DFT results

[GGA-PBE] rock-salt ErS (remark: not the ground state): net magnetic moment μ = 1.12 μ_B/atom
[WC] MnGa4 (Im-3m): net magnetic moment μ = 0.00 μ_B/atom
[r²SCAN] cubic GeMn2O4 (Fd-3m) (remark: not the ground state): net magnetic moment μ = 1.43 μ_B/atom
[GGA-PBE] K2CoF4 (Fmmm): net magnetic moment μ = 0.00 μ_B/atom